HfZrO<sub>4</sub> (Pc), La–H complex (La<sub>Hf</sub>–H<sub>i</sub>), polar orthorhombic phase, Hf and Zr in alternate (001) planes, charge +1, spin 1/2, about C1 symmetry, nucleus: Zr with 7 O at 2.02 to 2.30 Å, 4.01 Å from the atom with the most spin
functional: r2SCAN on HSE06 geometries
remark: a lower, rearranged state exists; the isotropic part is numerically unsure by about 3 MHz; the isotropic part lacks core polarization; in a test radical the isotropic part was over 25% off the all-electron value
a<sub>iso</sub>(⁹¹Zr): -12.3 MHz